Calculations on the reaction O-H* + HfCl4 → O-HfCl3* + HCl at a full inhibitor layer of (dimethylamino)trimethylsilane (bound by SiMe3(NMe2) + H* → SiC3H9* + C2H7N; 2.8 per nm²), less one molecule per cell, on amorphous SiO2 with 4.1 OH per 100 Å² of surface (slab cell with a surface area of 1.45 nm²) with rev-vdW-DF2//r2SCAN+rVV10 (remark: not checked against measurements; one patch of a glass that a learned potential made; the slab has a lower form) yield a transition-state energy relative to the separated reactants of -0.07 eV, a ΔE‡ (from the adsorbed state) of 0.60 eV, a transition-state destabilization by the inhibitor (positive if raised), inhibited minus uninhibited surface at their respective best sites of 0.40 eV, a ΔEr for forming the adsorbed products from the non-interacting reactants of -0.36 eV and a reaction energy between isolated reactants and isolated products of 0.03 eV. Calculations on the reaction [C5H9O2]* + MoCl5 → Cl* + [C5H9O2]MoCl4 at a full inhibitor layer of pivalic acid (bound by tBuCOOH + NH2* → C5H9O2* + NH3; 3.4 per nm²), less one molecule per cell, on amorphous Si3N4, surface groups: 4.3 NH2/nm² + 4.3 NH/nm² (slab cell with a surface area of 1.16 nm²) with optB88-vdW//r2SCAN+rVV10 (remark: not checked against measurements; its edge-sharing tetrahedra may be unusually reactive; one patch of a glass that a learned potential made; the slab has a lower form) yield a transition-state energy relative to the separated reactants of 1.52 eV, a ΔE‡ (from the adsorbed state) of 2.82 eV, a ΔEr for forming the adsorbed products from the non-interacting reactants of -0.73 eV and a reaction energy between isolated reactants and isolated products of 0.08 eV.